Simulation summary

At the LAK on r2SCAN geometries level, an O atom (bonded to 1 In and 2 Ga at 1.90 to 2.09 Å) in In-Ga-O in the amorphous phase (In:Ga at. ratio 1:2) (no defects, quench #4) (remark: such values missed their lab check; a learned potential made the glass) shows a ¹⁷O NMR quadrupolar coupling parameter C_Q of 4.74 MHz.
According to HSE06 on r2SCAN geometries, an O atom (bonded to 4 In; 3.52 Å from the defect) at interstitial H (charge +1; as a hydroxyl; nearest metals In at 2.5 Å, In at 2.7 Å, In at 2.7 Å, In at 2.8 Å and In at 2.9 Å) in amorphous In-Ga oxide (In:Ga = 2:1) (remark: such values missed their lab check; a learned potential made the glass) has a ¹⁷O NMR quadrupolar coupling parameter C_Q of -3.85 MHz.
At the r2SCAN with semicore states level, an O atom (bonded to 3 Ga at 1.84 to 2.04 Å) in amorphous Ga2O3 (defect-free, quenched sample 5) (remark: such values missed their lab check; a learned potential made the glass) shows a ¹⁷O NMR quadrupolar coupling parameter C_Q of 5.66 MHz.
According to DFT-r2SCAN, an O atom (of a hydroxyl; neighbours Ga at 1.86 Å (which has 5 O), Zn at 1.94 Å (4 O); H at 0.983 Å; 0.98 Å from the defect) at interstitial H (charge -1; as a hydroxyl; nearest metals Zn at 2.4 Å, Ga at 2.5 Å, Ga at 2.6 Å, Zn at 2.7 Å and Ga at 3.0 Å) in amorphous Ga-Zn oxide (Ga:Zn = 1:1) (remark: such values missed their lab check; a learned potential made the glass; metals trap two of the electrons; includes a lasting rearrangement of the glass; the sign means little, as η is near 1) has a ¹⁷O NMR quadrupolar coupling parameter C_Q of 5.80 MHz and a η_Q of 0.87.
According to HSE06 on r2SCAN geometries, an O atom (bonded to 3 Ga; 3.37 Å from the defect) at an O vacancy (charge 0; the missing O was bonded to 3 Ga; nearest metals Ga at 1.5 Å, Ga at 2.0 Å, Ga at 2.1 Å, In at 3.5 Å and Ga at 3.7 Å) in In-Ga-O in the amorphous phase (In:Ga at. ratio 1:5) (remark: such values missed their lab check; a learned potential made the glass) has a ¹⁷O NMR quadrupolar coupling parameter C_Q of 6.36 MHz.
At the LAK on r2SCAN geometries level, an O atom (bonded to 3 Ga; to 3 Ga and 1 Zn without the defect; 2.40 Å from the defect) at an O vacancy (charge +2; the missing O was bonded to 3 Ga; nearest metals Ga at 1.6 Å, Ga at 2.3 Å, Ga at 3.0 Å, Ga at 3.2 Å and Ga at 3.3 Å) in a-In–Ga–Zn–O with cation ratio In:Ga:Zn = 1:4:1 (remark: such values missed their lab check; a learned potential made the glass; includes a lasting rearrangement of the glass) shows a ¹⁷O NMR quadrupolar coupling parameter C_Q of 5.61 MHz.
According to LAK on r2SCAN geometries, an O atom (neighbours Ga at 1.88 Å (which has 4 O), Zn at 2.09 Å (4 O), In at 2.21 Å (5 O), Ga at 2.23 Å (5 O); 2.1 Å from the defect) at an O vacancy (charge +2; the missing O was bonded to 1 In and 2 Ga; nearest metals In at 2.0 Å, Ga at 2.3 Å, Ga at 2.5 Å, Ga at 3.5 Å and Ga at 3.7 Å) in a-In–Ga–Zn–O with cation ratio In:Ga:Zn = 2:3:1 (remark: such values missed their lab check; a learned potential made the glass; includes a lasting rearrangement of the glass) has a ¹⁷O NMR quadrupolar coupling parameter C_Q of 2.03 MHz and a η_Q of 0.38.
At the DFT-r2SCAN level, an O atom (bonded to 2 In and 2 Zn; 3.35 Å from the defect) at an O vacancy (charge +2; the missing O was bonded to 1 In, 1 Ga and 1 Zn; nearest metals Ga at 2.2 Å, In at 2.5 Å, Zn at 2.6 Å, In at 3.1 Å and Ga at 3.5 Å) in a-In–Ga–Zn–O with cation ratio In:Ga:Zn = 3:2:1 (remark: such values missed their lab check; a learned potential made the glass; the sign means little, as η is near 1) shows a ¹⁷O NMR quadrupolar coupling parameter C_Q of 3.02 MHz and a η_Q of 0.93.
According to DFT-r2SCAN, an O atom (neighbours Zn at 1.93 Å (which has 4 O), Zn at 2.07 Å (3 O), In at 2.16 Å (6 O), In at 2.41 Å (6 O); 3.54 Å from the defect) at an O vacancy (charge 0; the missing O was bonded to 1 In and 2 Zn; nearest metals Zn at 1.7 Å, In at 1.8 Å, Zn at 2.4 Å, In at 3.5 Å and In at 3.5 Å) in In-Zn-O in the amorphous phase (In:Zn at. ratio 2:1) (remark: such values missed their lab check; a learned potential made the glass; includes a lasting rearrangement of the glass) has a ¹⁷O NMR quadrupolar coupling parameter C_Q of -1.53 MHz and a η_Q of 0.07.
At the DFT-r2SCAN level, an O atom (bonded to 3 Zn; to 1 In and 3 Zn without the defect; 3.46 Å from the defect) at an O vacancy (charge +2; the missing O was bonded to 1 Ga and 3 Zn; nearest metals Zn at 2.2 Å, Zn at 2.3 Å, Zn at 2.3 Å, Ga at 2.7 Å and Zn at 3.2 Å) in a-In–Ga–Zn–O with cation ratio In:Ga:Zn = 1:1:2 (remark: such values missed their lab check; a learned potential made the glass) shows a ¹⁷O NMR quadrupolar coupling parameter C_Q of 1.93 MHz and a η_Q of 0.26.
According to HSE06 on r2SCAN geometries, an O atom (bonded to 1 In and 2 Ga; 2.68 Å from the defect) at interstitial H (charge -1; as H on metal; nearest metals In at 1.8 Å, In at 2.0 Å, Ga at 3.2 Å, Zn at 3.3 Å and Ga at 3.5 Å) in amorphous In-Ga-Zn oxide (In:Ga:Zn = 3:1:1) (remark: such values missed their lab check; a learned potential made the glass; usually not the lowest form at this charge) has a ¹⁷O NMR quadrupolar coupling parameter C_Q of 5.84 MHz.
According to DFT-r2SCAN, an O atom (bonded to 1 In, 1 Ga and 2 Zn; 2.39 Å from the defect) at an O vacancy with one H 2.4 Å away (charge -1; as H on metal; the missing O was bonded to 2 In, 1 Ga and 1 Zn; the metals nearest to the vacant site are In at 1.7 Å, Ga at 1.9 Å, Zn at 2.3 Å, In at 2.6 Å and Zn at 3.4 Å) in a-In–Ga–Zn–O with cation ratio In:Ga:Zn = 1:3:6 (remark: such values missed their lab check; a learned potential made the glass; it may ionize in a larger cell; metals trap two of the electrons, and in HSE06 such forms are almost never as stable as charge +1; the sign means little, as η is near 1) has a ¹⁷O NMR quadrupolar coupling parameter C_Q of 1.17 MHz and a η_Q of 0.97.